Relaxed structures from a DFT study of the C vacancy at the Lomer edge dislocation in C (Fd-3m)

They can include metastable forms and reference structures, such as a clean host or a free molecule. Learned potentials proposed many of the starting structures, and made any amorphous part.

The defect in the dipole's cell (C559, net moment 2 μB), relaxed in r2SCAN:
559
Lattice="12.608 -12.6352 -1.2587 12.6073 12.6352 1.2585 0 0 10.0687" pbc="T T T"
C 12.604 -11.273 -0.001
C 13.978 -10.378 -0.001
C 11.466 -10.335 -0.001
C 12.908 -7.663 0
C 15.445 -7.685 -0.001
C 7.97 -7.572 0.001
C 10.434 -7.63 0
C 11.687 -6.754 0
C 14.191 -6.766 0
C 16.753 -6.78 -0.001
C 9.22 -6.742 0
C 5.48 -4.231 0
C 7.963 -4.231 0
C 10.401 -4.129 0.001
C 12.873 -4.057 0.005
C 15.419 -4.024 0.002
C 18.026 -3.976 -0.002
C 20.651 -3.982 -0.007
C 6.722 -3.433 0
C 4.309 -3.303 0
C 9.135 -3.303 0
C 11.562 -3.184 0.001
C 14.077 -3.129 0.005
C 16.657 -3.083 0.001
C 22.015 -3.092 -0.002
C 19.35 -3.02 -0.009
C 5.921 -0.847 -0.001
C 7.521 -0.847 -0.001
C 0.979 -0.472 -0.001
C 3.493 -0.545 -0.001
C 9.948 -0.544 -0.001
C 12.461 -0.466 -0.002
C 14.996 -0.414 -0.008
C 23.66 -0.424 -0.001
C 17.628 -0.324 0.008
C 21.052 -0.314 -0.002
C 19.364 -2.111 1.238
C 15.832 1.495 1.15
C 14.558 2.316 1.237
C 12.464 -12.16 1.258
C 14.063 -9.483 1.258
C 11.556 -9.442 1.258
C 12.865 -8.561 1.258
C 15.411 -8.599 1.258
C 10.396 -8.501 1.258
C 6.719 -5.902 1.258
C 9.222 -5.893 1.258
C 11.688 -5.87 1.259
C 14.193 -5.856 1.258
C 16.755 -5.851 1.258
C 19.333 -5.851 1.257
C 5.467 -5.067 1.258
C 7.974 -5.067 1.258
C 10.436 -5 1.258
C 12.913 -4.957 1.259
C 15.45 -4.939 1.259
C 18.04 -4.907 1.257
C 6.722 -2.624 1.258
C 4.376 -2.437 1.258
C 9.07 -2.436 1.258
C 11.474 -2.29 1.26
C 13.998 -2.219 1.271
C 16.611 -2.178 1.263
C 22.082 -2.187 1.257
C 5.636 -1.674 1.258
C 7.808 -1.674 1.258
C 3.313 -1.433 1.258
C 10.133 -1.43 1.258
C 12.613 -1.346 1.261
C 23.52 -1.309 1.257
C 15.178 -1.24 1.273
C 17.848 -1.233 1.252
C 20.887 -1.198 1.254
C 5.166 1.19 1.258
C 8.274 1.19 1.258
C 2.531 1.312 1.258
C 10.905 1.315 1.257
C 13.427 1.379 1.251
C 22.734 1.434 1.258
C 18.222 1.643 1.265
C 20.41 1.674 1.258
C 6.719 2.075 1.258
C 3.973 2.186 1.258
C 9.465 2.187 1.258
C 12.064 2.261 1.256
C 16.953 2.4 1.28
C 21.671 2.439 1.257
C 19.31 2.611 1.262
C 5.426 4.905 1.258
C 8.016 4.904 1.258
C 10.603 4.948 1.257
C 13.138 4.974 1.257
C 15.611 5.003 1.258
C 18.069 5.061 1.26
C 6.722 5.846 1.258
C 9.299 5.852 1.257
C 11.859 5.867 1.258
C 14.362 5.878 1.258
C 16.824 5.893 1.258
C 19.324 5.896 1.259
C 15.652 8.504 1.258
C 10.642 8.602 1.257
C 13.185 8.566 1.258
C 14.493 9.446 1.258
C 11.988 9.488 1.258
C 12.604 -11.273 2.516
C 13.978 -10.378 2.516
C 11.466 -10.335 2.516
C 12.908 -7.663 2.516
C 15.446 -7.685 2.516
C 7.97 -7.572 2.515
C 10.434 -7.63 2.516
C 11.687 -6.754 2.516
C 14.191 -6.766 2.516
C 16.753 -6.78 2.516
C 9.22 -6.742 2.516
C 5.481 -4.231 2.516
C 7.963 -4.231 2.516
C 10.402 -4.128 2.516
C 12.874 -4.056 2.516
C 15.42 -4.023 2.516
C 18.028 -3.976 2.516
C 20.65 -3.981 2.516
C 6.722 -3.433 2.516
C 4.309 -3.304 2.516
C 9.136 -3.302 2.516
C 11.563 -3.183 2.516
C 14.078 -3.125 2.516
C 16.661 -3.084 2.516
C 22.015 -3.091 2.516
C 19.349 -3.018 2.516
C 5.922 -0.847 2.517
C 7.522 -0.847 2.517
C 0.98 -0.472 2.517
C 3.493 -0.545 2.517
C 9.953 -0.543 2.517
C 12.475 -0.459 2.516
C 17.89 -0.486 2.516
C 23.661 -0.424 2.516
C 15 -0.316 2.516
C 21.051 -0.316 2.516
C 4.998 0.313 2.517
C 8.443 0.314 2.517
C 2.39 0.427 2.517
C 11.053 0.434 2.516
C 13.604 0.506 2.516
C 22.557 0.546 2.516
C 18.527 0.811 2.516
C 20.144 0.855 2.516
C 6.72 2.999 2.517
C 4.04 3.091 2.517
C 9.399 3.091 2.516
C 11.98 3.155 2.516
C 14.482 3.198 2.516
C 16.898 3.286 2.516
C 21.737 3.304 2.516
C 19.317 3.423 2.516
C 5.408 3.972 2.517
C 8.033 3.971 2.516
C 10.636 4.036 2.516
C 13.178 4.076 2.516
C 15.644 4.129 2.516
C 18.075 4.219 2.516
C 20.562 4.226 2.516
C 16.826 6.741 2.516
C 9.3 6.78 2.516
C 11.86 6.774 2.516
C 14.364 6.761 2.516
C 15.615 7.633 2.516
C 8.023 7.723 2.515
C 10.607 7.689 2.516
C 13.143 7.669 2.516
C 14.583 10.339 2.516
C 12.074 10.382 2.516
C 13.446 11.276 2.516
C 12.464 -12.16 3.775
C 14.063 -9.483 3.775
C 11.557 -9.442 3.775
C 12.866 -8.561 3.775
C 15.411 -8.599 3.775
C 10.397 -8.501 3.775
C 6.72 -5.902 3.774
C 9.222 -5.893 3.774
C 11.688 -5.87 3.774
C 14.193 -5.856 3.774
C 16.755 -5.851 3.775
C 19.333 -5.851 3.775
C 5.468 -5.067 3.775
C 7.974 -5.067 3.774
C 10.436 -5 3.774
C 12.913 -4.957 3.773
C 15.45 -4.939 3.774
C 18.04 -4.907 3.775
C 6.722 -2.624 3.775
C 4.376 -2.437 3.775
C 9.07 -2.436 3.775
C 11.474 -2.29 3.773
C 13.998 -2.219 3.762
C 16.611 -2.178 3.769
C 22.082 -2.187 3.776
C 19.364 -2.111 3.795
C 5.636 -1.674 3.775
C 7.808 -1.674 3.775
C 3.313 -1.433 3.775
C 10.133 -1.43 3.775
C 12.613 -1.346 3.772
C 23.52 -1.309 3.775
C 15.178 -1.24 3.759
C 17.848 -1.233 3.781
C 20.887 -1.198 3.779
C 5.166 1.19 3.775
C 8.274 1.19 3.775
C 2.531 1.312 3.775
C 10.905 1.315 3.776
C 13.427 1.379 3.782
C 22.734 1.434 3.775
C 18.222 1.643 3.768
C 20.409 1.674 3.775
C 6.719 2.075 3.775
C 3.973 2.186 3.775
C 9.465 2.187 3.775
C 12.064 2.262 3.777
C 14.558 2.316 3.795
C 16.953 2.4 3.753
C 21.671 2.439 3.776
C 19.31 2.611 3.771
C 5.426 4.905 3.775
C 8.016 4.904 3.775
C 10.603 4.949 3.775
C 13.138 4.974 3.776
C 15.611 5.003 3.774
C 18.069 5.061 3.773
C 6.723 5.846 3.775
C 9.299 5.852 3.775
C 11.859 5.867 3.775
C 14.362 5.878 3.775
C 16.824 5.893 3.774
C 19.324 5.896 3.774
C 15.652 8.504 3.775
C 10.641 8.602 3.775
C 13.186 8.566 3.775
C 14.493 9.446 3.775
C 11.988 9.487 3.775
C 15.832 1.495 3.883
C 12.604 -11.272 5.034
C 13.978 -10.378 5.034
C 11.467 -10.335 5.034
C 12.908 -7.663 5.033
C 15.445 -7.685 5.033
C 7.971 -7.571 5.032
C 10.435 -7.63 5.033
C 11.687 -6.754 5.033
C 14.191 -6.766 5.033
C 16.753 -6.78 5.033
C 9.221 -6.741 5.033
C 5.481 -4.231 5.033
C 7.963 -4.231 5.033
C 10.401 -4.129 5.032
C 12.873 -4.057 5.028
C 15.419 -4.024 5.031
C 18.026 -3.975 5.035
C 20.651 -3.982 5.039
C 6.722 -3.433 5.033
C 4.309 -3.304 5.034
C 9.135 -3.303 5.033
C 11.562 -3.184 5.031
C 14.077 -3.129 5.028
C 16.657 -3.083 5.031
C 22.015 -3.091 5.035
C 19.35 -3.02 5.042
C 5.921 -0.847 5.034
C 7.521 -0.847 5.034
C 0.979 -0.472 5.034
C 3.493 -0.545 5.034
C 9.948 -0.544 5.034
C 12.461 -0.466 5.034
C 14.996 -0.414 5.041
C 23.66 -0.424 5.033
C 17.628 -0.324 5.025
C 21.052 -0.314 5.034
C 4.998 0.312 5.034
C 8.443 0.313 5.034
C 2.39 0.427 5.034
C 11.048 0.43 5.034
C 13.578 0.484 5.036
C 22.556 0.546 5.034
C 16.077 0.563 5.034
C 18.527 0.842 5.034
C 20.127 0.845 5.033
C 6.72 2.999 5.034
C 4.04 3.091 5.034
C 9.399 3.091 5.034
C 11.979 3.157 5.036
C 14.47 3.212 5.047
C 16.907 3.299 5.034
C 21.739 3.305 5.033
C 19.32 3.426 5.03
C 5.408 3.972 5.034
C 8.032 3.971 5.034
C 10.635 4.037 5.035
C 13.174 4.084 5.04
C 15.645 4.134 5.034
C 18.081 4.225 5.03
C 20.564 4.227 5.031
C 16.827 6.741 5.033
C 9.3 6.78 5.034
C 11.86 6.775 5.034
C 14.364 6.762 5.033
C 15.615 7.634 5.033
C 8.022 7.723 5.035
C 10.607 7.69 5.034
C 13.143 7.67 5.034
C 14.583 10.339 5.034
C 12.074 10.382 5.034
C 13.446 11.276 5.034
C 12.464 -12.16 6.292
C 14.063 -9.483 6.292
C 11.557 -9.442 6.292
C 12.866 -8.56 6.292
C 15.411 -8.599 6.292
C 10.398 -8.5 6.292
C 6.72 -5.902 6.292
C 9.222 -5.894 6.292
C 11.688 -5.87 6.29
C 14.192 -5.857 6.291
C 16.754 -5.851 6.292
C 19.332 -5.85 6.293
C 5.468 -5.066 6.292
C 7.974 -5.067 6.292
C 10.436 -5 6.291
C 12.912 -4.959 6.29
C 15.448 -4.94 6.291
C 18.037 -4.907 6.293
C 6.721 -2.624 6.292
C 4.375 -2.437 6.292
C 9.068 -2.437 6.292
C 11.469 -2.294 6.292
C 13.982 -2.247 6.292
C 16.587 -2.182 6.291
C 22.08 -2.185 6.293
C 19.342 -2.083 6.294
C 5.636 -1.674 6.292
C 7.807 -1.674 6.292
C 3.313 -1.433 6.292
C 10.129 -1.432 6.292
C 12.604 -1.355 6.292
C 15.14 -1.303 6.292
C 23.52 -1.308 6.292
C 17.777 -1.19 6.29
C 20.886 -1.192 6.293
C 5.166 1.19 6.292
C 8.274 1.19 6.292
C 2.531 1.312 6.292
C 10.907 1.313 6.293
C 13.439 1.368 6.294
C 15.913 1.441 6.304
C 22.736 1.435 6.292
C 18.238 1.672 6.291
C 20.412 1.674 6.291
C 6.719 2.075 6.292
C 3.973 2.186 6.292
C 9.465 2.186 6.293
C 12.066 2.26 6.293
C 14.572 2.309 6.297
C 16.978 2.438 6.292
C 21.673 2.438 6.292
C 19.324 2.621 6.291
C 5.426 4.905 6.292
C 8.016 4.904 6.293
C 10.603 4.949 6.293
C 13.136 4.977 6.295
C 15.613 5.006 6.293
C 18.072 5.064 6.291
C 6.722 5.846 6.293
C 9.299 5.852 6.293
C 11.858 5.869 6.294
C 14.362 5.88 6.293
C 16.826 5.895 6.292
C 19.326 5.898 6.291
C 15.652 8.504 6.292
C 10.641 8.602 6.293
C 13.186 8.566 6.292
C 14.493 9.446 6.292
C 11.988 9.488 6.292
C 12.604 -11.272 7.551
C 13.978 -10.378 7.551
C 11.467 -10.335 7.551
C 12.908 -7.663 7.551
C 15.445 -7.685 7.551
C 7.971 -7.571 7.552
C 10.435 -7.629 7.551
C 11.688 -6.754 7.551
C 14.191 -6.766 7.551
C 16.752 -6.78 7.551
C 9.221 -6.741 7.552
C 5.48 -4.231 7.551
C 7.962 -4.231 7.551
C 10.399 -4.13 7.551
C 12.869 -4.065 7.551
C 15.415 -4.029 7.551
C 18.021 -3.972 7.551
C 20.647 -3.976 7.551
C 6.721 -3.433 7.551
C 4.309 -3.303 7.551
C 9.134 -3.304 7.551
C 11.559 -3.187 7.551
C 14.067 -3.143 7.551
C 16.653 -3.086 7.551
C 22.013 -3.09 7.551
C 19.337 -3.003 7.551
C 5.921 -0.847 7.551
C 7.521 -0.847 7.551
C 0.979 -0.472 7.551
C 3.493 -0.545 7.551
C 9.948 -0.545 7.551
C 12.462 -0.469 7.551
C 14.997 -0.421 7.551
C 23.66 -0.424 7.551
C 17.609 -0.313 7.551
C 21.052 -0.313 7.551
C 4.998 0.312 7.551
C 8.443 0.312 7.551
C 2.39 0.427 7.551
C 11.049 0.428 7.551
C 13.582 0.48 7.551
C 22.557 0.547 7.551
C 16.096 0.551 7.551
C 18.526 0.847 7.551
C 20.127 0.846 7.551
C 6.72 2.999 7.551
C 4.04 3.091 7.551
C 9.399 3.09 7.551
C 11.981 3.155 7.551
C 14.484 3.199 7.551
C 16.913 3.306 7.551
C 21.74 3.305 7.551
C 19.325 3.431 7.551
C 5.408 3.972 7.551
C 8.032 3.971 7.551
C 10.636 4.036 7.551
C 13.178 4.079 7.551
C 15.649 4.135 7.551
C 18.085 4.231 7.551
C 20.567 4.23 7.551
C 16.827 6.742 7.551
C 9.3 6.78 7.552
C 11.859 6.776 7.551
C 14.364 6.763 7.551
C 15.615 7.634 7.551
C 8.023 7.724 7.553
C 10.606 7.69 7.551
C 13.143 7.67 7.551
C 14.583 10.339 7.551
C 12.073 10.383 7.551
C 13.446 11.276 7.551
C 12.464 -12.16 8.809
C 14.063 -9.483 8.809
C 11.557 -9.442 8.809
C 12.866 -8.56 8.809
C 15.411 -8.599 8.809
C 10.397 -8.5 8.809
C 6.719 -5.902 8.811
C 9.222 -5.893 8.81
C 11.688 -5.87 8.811
C 14.192 -5.857 8.81
C 16.754 -5.851 8.809
C 19.332 -5.85 8.808
C 5.467 -5.067 8.81
C 7.974 -5.067 8.81
C 10.436 -5 8.81
C 12.912 -4.959 8.811
C 15.448 -4.94 8.81
C 18.037 -4.907 8.809
C 6.721 -2.624 8.81
C 4.375 -2.437 8.81
C 9.068 -2.437 8.81
C 11.469 -2.294 8.81
C 13.982 -2.247 8.81
C 16.587 -2.182 8.81
C 22.08 -2.185 8.809
C 19.342 -2.083 8.807
C 5.636 -1.674 8.809
C 7.807 -1.674 8.809
C 3.313 -1.433 8.809
C 10.129 -1.432 8.81
C 12.604 -1.355 8.81
C 15.14 -1.303 8.809
C 23.52 -1.308 8.809
C 17.777 -1.19 8.811
C 20.886 -1.192 8.808
C 5.165 1.19 8.809
C 8.274 1.19 8.809
C 2.531 1.312 8.809
C 10.907 1.313 8.809
C 13.439 1.368 8.807
C 15.913 1.441 8.797
C 22.736 1.435 8.809
C 18.238 1.672 8.81
C 20.412 1.674 8.81
C 6.719 2.075 8.809
C 3.973 2.186 8.809
C 9.465 2.186 8.809
C 12.066 2.26 8.808
C 14.572 2.309 8.804
C 16.978 2.438 8.809
C 21.673 2.438 8.809
C 19.324 2.621 8.81
C 5.426 4.905 8.809
C 8.016 4.904 8.809
C 10.603 4.949 8.809
C 13.136 4.977 8.807
C 15.613 5.006 8.809
C 18.072 5.064 8.81
C 6.722 5.846 8.809
C 9.299 5.851 8.809
C 11.858 5.869 8.808
C 14.362 5.88 8.809
C 16.826 5.895 8.81
C 19.326 5.898 8.811
C 15.652 8.504 8.81
C 10.641 8.603 8.81
C 13.185 8.567 8.809
C 14.493 9.446 8.809
C 11.988 9.488 8.809
C 4.998 0.313 10.068
C 8.443 0.313 10.068
C 2.39 0.427 10.068
C 11.048 0.43 10.068
C 13.578 0.484 10.066
C 22.556 0.546 10.068
C 16.077 0.563 10.068
C 18.527 0.842 10.068
C 20.127 0.845 10.068
C 6.72 2.999 10.068
C 4.04 3.091 10.068
C 9.399 3.091 10.068
C 11.979 3.157 10.066
C 14.471 3.212 10.055
C 16.907 3.299 10.068
C 21.739 3.305 10.068
C 19.32 3.426 10.072
C 5.408 3.972 10.068
C 8.032 3.971 10.068
C 10.635 4.036 10.067
C 13.174 4.084 10.062
C 15.645 4.134 10.068
C 18.081 4.225 10.072
C 20.564 4.227 10.07
C 16.827 6.741 10.069
C 9.301 6.779 10.067
C 11.86 6.775 10.068
C 14.364 6.762 10.068
C 15.615 7.634 10.068
C 8.023 7.723 10.066
C 10.607 7.689 10.068
C 13.143 7.67 10.068
C 14.583 10.339 10.068
C 12.073 10.383 10.068
C 13.446 11.276 10.068
